Calculated properties

Crystal & Case & Method & Remark & ⁶⁹Ga isotropic hyperfine coupling [MHz] & Dipolar hyperfine coupling T(⁶⁹Ga) (A∥ = A$_{iso}$ + 2T) [MHz] \\
\hline
GaN & F-In pair (F$_\text{N}$–In$_\text{Ga}$), charge +1, spin 1/2, about Cs symmetry, nucleus: Ga with 4 N at 1.93 to 1.99 Å, 5.23 Å from the atom with the most spin & DD-PBE0 on HSE06 geometries & this charge is never the stable one; the isotropic part lacks core polarization & 25.3 & 1.59 \\